Calculated properties

* Sr₂MnTaO₆ [#14], evaluated at temperature T = 600 K: r²SCAN+U percentage ratio of third-order to harmonic forces under classical thermal sampling 20, percentage contribution of four-phonon processes to the scattering of heat-carrying phonons 18, coherence contribution to lattice thermal conductivity in percent 39
* LaAuOS [#67], evaluated at temperature T = 300 K: r²SCAN percentage ratio of third-order to harmonic forces under classical thermal sampling 19, percentage contribution of four-phonon processes to the scattering of heat-carrying phonons 18, coherence contribution to lattice thermal conductivity in percent 4
* TbB₃O₆ [#60], evaluated at temperature T = 300 K: r²SCAN percentage ratio of third-order to harmonic forces under classical thermal sampling 12, percentage contribution of four-phonon processes to the scattering of heat-carrying phonons 7, coherence contribution to lattice thermal conductivity in percent 9
* Y₂RuO₆ [#14], evaluated at temperature T = 300 K: r²SCAN percentage ratio of third-order to harmonic forces under classical thermal sampling 16, percentage contribution of four-phonon processes to the scattering of heat-carrying phonons 6, coherence contribution to lattice thermal conductivity in percent 10
* SrCaMgP2 [Cmc21], at 300 K: r²SCAN+rVV10 percentage ratio of third-order to harmonic forces under classical thermal sampling 17, percentage contribution of four-phonon processes to the scattering of heat-carrying phonons 5, coherence contribution to lattice thermal conductivity in percent 4
* CeZnPO [R-3m], at 300 K: r²SCAN percentage ratio of third-order to harmonic forces under classical thermal sampling 18, percentage contribution of four-phonon processes to the scattering of heat-carrying phonons 5, coherence contribution to lattice thermal conductivity in percent 2
* NbP [#109], evaluated at temperature T = 600 K: r²SCAN percentage ratio of third-order to harmonic forces under classical thermal sampling 18, percentage contribution of four-phonon processes to the scattering of heat-carrying phonons 4, coherence contribution to lattice thermal conductivity in percent 1
* AgMnIn₄S₈ [#160], evaluated at temperature T = 300 K: r²SCAN percentage ratio of third-order to harmonic forces under classical thermal sampling 21, percentage contribution of four-phonon processes to the scattering of heat-carrying phonons 11, coherence contribution to lattice thermal conductivity in percent 11